Calculated properties

## am-InGaZnO₄, O atom (bonded to 1 In, 1 Ga and 2 Zn; 3.86 Å from the defect) at interstitial H (charge +1; as a hydroxyl; nearest metals Zn at 2.2 Å, In at 2.6 Å, Ga at 2.7 Å, In at 2.8 Å and Ga at 2.9 Å)
r2SCAN meta-GGA results
remark: such values missed their lab check; a learned potential made the glass
C_Q(¹⁷O): -2.09 MHz
quadrupolar asymmetry: 0.86